At the ωB97M-V/SMD//B3LYP-D4 with no outer waters level, the uncharged aqueous species [CuI2(H2O)3] (square pyramidal, doublet) shows a HOMO energy of -8.371 eV, a LUMO energy (may be a diffuse state) of -1.778 eV, a continuum solvation energy of -126.8 kJ/mol and a dipole moment of 14.19 D.
According to a mean-field microkinetic model on optB88-vdW//rev-vdW-DF2 (worse than guessing on published processes), thermal ALD, film: NiSi, starting surface: NiSi(111), mixed Ni/Si termination, pulse sequence: NiCl2, SiH2I2 (doses: 10 Pa for 2 s then 100 Pa for 10 s, with 5 s purges) (remark: this model missed its lab check; growth may be false or begin too cold, as the functionals may put it too far downhill; growth from the precursor alone may be false; some by-products' volatility is assumed; unlimited, CVD-like growth from an endless supply of gas, off the film's composition, with solid NiCl2 favoured) has a net Ni growth per cycle (300 °C) of 2.1 atoms/nm² and a net Si growth per cycle (300 °C) of 0.074 atoms/nm².
At the HSE06-D3(BJ)//r2SCAN+rVV10 with a CCSD(T) cluster correction level, the etch step (*N)2(*NH)SiF + HF(g) → (*N)2SiF2···*NH2 (HF adding across the Si-N back bond (to *NH), with a neighbouring group of the surface as the proton's relay) on β-Si3N4(0001) with surface group densities of 6.0 nm⁻² for OH and 6.0 nm⁻² for NH (1.50 nm² cell) (remark: not checked against measurements; the surface is metastable, as it has a lower form) shows an adsorption energy before reaction (negative if bound) of -0.56 eV.
According to LAK on r2SCAN geometries, an O atom (bonded to 2 In and 2 Zn at 1.97 to 2.28 Å) in a-InZnO (In:Zn = 1:2) (defect-free, quenched sample 5) (remark: such values missed their lab check; a learned potential made the glass) has a quadrupole coupling C_Q of ¹⁷O of -3.01 MHz.
According to DFT (r2SCAN), substitutional boron on an niobium site in a-NbN (mean over sites) (remark: not checked against measurements; a learned potential made the glass; some hops differ from the host atom's; only 2 sites gave a value; sites were chosen for an easy hop of the host's atom) has a binding energy to a neighbouring Nb vacancy (positive if they attract) of 0.05 eV and an activation energy of the vacancy hop relative to Nb's own (barrier difference less binding) of -0.86 eV.
According to r2SCAN with semicore states, an O atom (bonded to 2 In and 1 Zn at 2.01 to 2.08 Å) in amorphous In-Ga-Zn-O (In:Ga:Zn = 3:1:1) (defect-free, quenched sample 5) (remark: such values missed their lab check; a learned potential made the glass) has a quadrupole coupling C_Q of ¹⁷O of 6.14 MHz.
According to DFT (r2SCAN), an O atom (bonded to 2 Ga and 1 Zn; 2.71 Å from the defect) at interstitial H (charge -1; as H on metal; nearest metals Zn at 1.6 Å, Ga at 1.8 Å, Zn at 2.4 Å, Ga at 3.0 Å and Zn at 3.1 Å) in a-GaZnO (Ga:Zn = 1:1) (remark: such values missed their lab check; a learned potential made the glass; usually not the lowest form at this charge) has a quadrupole coupling C_Q of ¹⁷O of 5.25 MHz and a field-gradient asymmetry η of 0.25.
At the hybrid DFT (HSE06) level, near-interfacial O_i defect in an a-HfO2/a-In2O3 stack (1.1 Å into the amorphous In2O3 from interface 2, bonded to 2 In + 1 O at charge +2, bonded to 1 Hf + 3 In at charge -2, Fermi level at the VBM of amorphous In2O3, against O2 molecules) (remark: one site in one model; includes a wider rearrangement of the stack; the defect moves or rebonds away from this site; not converged with the cell's size; its depth differs with its charge; not checked against measurements) shows a formation energy (charge +2) of -2.39 eV.
According to RPBE ΔSCF on r2SCAN+rVV10 geometries, a C atom (bonded to 3 H and S) of intact adsorbed MeSH on bare, distorted (100) surface of cubic TaN (coverage 0.65 per nm²) (remark: not checked against measurements; the thin slab distorts; the surface is metastable, as it has a lower form; the slab is probably too thin, so it may be 0.4 eV off) has a core-level C 1s binding-energy shift (relative to C bonded to 3 H and S in gaseous MeSH, after adding the adsorbate-free surface's work function) of -2.29 eV.
According to RPBE//rev-vdW-DF2, the reaction Me-amd* → CH3NC(CH3)NCH2* + H* on Ru(10-15) precovered with 3.0 O per nm² (1.35 nm² cell, Me-amd: N,N'-dimethylacetamidinate) has an activation barrier from the adsorbed reactant of 0.58 eV, a reverse activation barrier from the separately adsorbed products of 0.01 eV and an energy of the transition state less that on the clean surface, both relative to the gas of 0.26 eV.
At the HSE06 ΔSCF level, a Si atom (bonded to 4 O at 1.60 to 1.61 Å; 5.2 Å into the amorphous SiO2 from the interface) in a stack of a-SiO2 on rutile-phase SnO2(101) (remark: atoms' shifts narrowly missed their lab check; one small model of the interface; the frozen core made Si's shifts 12% too large in test molecules) shows a core-level Si 2p binding-energy shift (relative to the mean line inside the amorphous SiO2) of -0.10 eV.
According to r2SCAN+rVV10 on rev-vdW-DF2 geometries, an ordered monolayer of the thiol C6H5F9S (R-SH → RS* + H*, R = 1H,1H,2H,2H-perfluorohexyl, H* on a surface anion) on uncovered (10-10) surface of hexagonal wurtzite-type ZnO (2.98 molecules per nm², 1 per cell) (remark: not checked against measurements) has a reaction energy per molecule (from the uncoated surface and the gas, negative if favourable) of -2.57 eV.
At the DFT (r2SCAN) level, v_O-Cl_O in theta-aluminum(III) oxide (in the lowest form on its migration path) (remark: a rival form or path lies close; not checked against measurements) shows a relaxation volume (charge +1, Fermi level at the valence band top) of 6.7 Å³ and a relaxation volume (charge +1, Fermi level at the conduction band bottom) of 13.9 Å³.
At the ωB97X-D3(BJ) level, the homogeneous gas-phase protolytic reaction between Ta(CH3)3Cl2 and HCOOH producing Ta(HCOO)(CH3)3Cl and HCl shows a Ta-Cl distance (reacting bond in the first reactant) of 2.33 Å, a Ta-Cl Mayer bond order (reacting bond in the first reactant) of 1.11, a Hirshfeld charge on the Ta in the first reactant of 0.68 e, a H-O distance (reacting bond in the second reactant) of 0.97 Å and a H-O Mayer bond order (reacting bond in the second reactant) of 0.95.
At the DD-RSH-CAM level, Mo_i in stibnite (diantimony trisulfide) (remark: a lower state may be missing; less sure for a partly filled d or f shell; this method missed its lab check) shows a transition level above valence band (+5/+3) of 0.36 eV and a transition level below conduction band (+5/+3) of 1.46 eV.
At the DD-PBE0 on HSE06 geometries level, Cr_Al in AlN (aluminium nitride) (charge +2, spin 1/2, about Cs symmetry, nucleus: Al with 4 N at 1.86 to 1.99 Å, 3.11 Å from the atom with the most spin, mean of 4 alike) (remark: the isotropic part lacks core polarization) shows an isotropic ²⁷Al hyperfine coupling a of 13.0 MHz and an axial ²⁷Al hyperfine coupling b (A∥ = a + 2b) of 1.41 MHz.
According to r2SCAN+rVV10 on rescaled rev-vdW-DF2 geometries, W in place of one Si atom 2.6 Å below the Si/Ti-terminated Ti5Si3(0001) surface (remark: the same calculation in rev-vdW-DF2 missed its lab check on pure metals; the slab may have a lower magnetic state; reference state: run without spin, though it may be magnetic) has a segregation energy (from the like site 5.1 Å deep, negative if this site is favored) of -0.36 eV.
According to HISS, a near-interface interstitial H atom in the Al2O3-on-In0.5Ga0.5As(110) stack (0.3 Å into the amorphous Al2O3 from interface 2, the lower (110) face of In0.5Ga0.5As against Al2O3, bonded to 1 As at charge +1, bonded to 1 As at charge -1) (remark: one site in one model; one charge is only metastable; the same calculation in HSE06 missed its lab check) has a transition level above valence band of In0.5Ga0.5As (+1/0) of 0.86 eV.
At the r2SCAN+rVV10 level, a 4-atom Zn cluster on monolayer MoS2 (lowest form found, unreacted with the surface) (remark: this method missed its lab check) shows a binding energy per atom against isolated adatoms (positive if bound) of 0.32 eV, an energy to detach one atom as an isolated adatom of 0.43 eV, an energy per atom relative to the bulk metal of 1.17 eV, a binding energy per atom against free atoms (positive if bound) of 0.51 eV and an energy to split into adsorbed clusters of 2 and 2 atoms of 0.78 eV.
According to PBEsol ΔSCF on r2SCAN geometries, v_Se-Ta_W in 2H-tungsten(IV) selenide (2H polytype, at the measured lattice, charge -1, atom: W with 5 Se at 2.50 to 2.54 Å and 1 Ta at 3.09 Å, 2.5 Å from the defect) (remark: such values missed their lab check, which had only other elements) has a core-level W 4f binding-energy shift (relative to the perfect crystal) of -0.50 eV.
According to HSE06 on r2SCAN geometries, Ca on Ga's site at the threading mixed (a+c) dislocation in GaN in P63mc (Burgers vector 1/3⟨11-23⟩, line along [0001], glide plane (1-100), lowest core structure found, one defect per 10.4 Å of line) (remark: the same calculation in r2SCAN missed its lab check in Si; may not be converged with the cell's size) has a binding energy to the dislocation (positive if they attract, charge -1) of 2.53 eV, a binding energy to the dislocation (positive if they attract, charge +1) of 4.75 eV and a binding energy to the dislocation (positive if they attract, charge 0) of 3.72 eV.
At the ωB97X-V level, the product complex of the gas-phase ligand exchange MoO(CH3)2Cl2 + Al(CH3)3 → MoO(CH3)3Cl + Al(CH3)2Cl (singlet) shows a Al-Cl distance (bond that the reaction forms) of 2.23 Å and a Al-Cl Mayer bond order (bond that the reaction forms) of 0.75.
According to ωB97M-V/C-PCM//B3LYP-D4, the aqueous cleavage of the Si-O bond of Si(GeH3)3-OH (a cluster model of SiGe) by acid hydrolysis with H3O⁺ (3 further explicit waters, etchant at 1 mol/L, associative path) (remark: this method missed its lab check; in ωB97M-V/SMD it lies below a neighboring minimum, so is no barrier from that side; probably too high, as the hydronium must stay beside the bond) has a Gibbs energy of the first transition state relative to the separated reactants (Si-O forms and H transfer, 25 °C) of 73.1 kJ/mol and a Gibbs energy of the second transition state relative to the separated reactants (Si-O breaks and H transfer, 25 °C) of 70.8 kJ/mol.
At the r2SCAN with a full core hole level, an O atom (of a hydroxyl; neighbours Ga at 1.87 Å (which has 5 O), Ga at 1.94 Å (5 O); H at 0.994 Å; 0.99 Å from the defect) at interstitial H (charge +1; as a hydroxyl; nearest metals Ga at 2.4 Å, Ga at 2.4 Å, Ga at 2.6 Å, Zn at 2.7 Å and Zn at 3.1 Å) in amorphous Ga-Zn oxide (Ga:Zn = 5:1) (1 eV broadening, energy scale calibrated to ZnO's measured peak) (remark: such values missed their lab check; a learned potential made the glass) shows an onset of the O K-edge absorption (where the cross-section reaches 0.25 Mb) of 534.25 eV, a centroid of the O K-edge absorption (over 528 to 548 eV) of 540.10 eV, a peak energy of the O K-edge absorption (1st of 2 peaks) of 536.1 eV and a peak energy of the O K-edge absorption (2nd of 2 peaks) of 539.9 eV.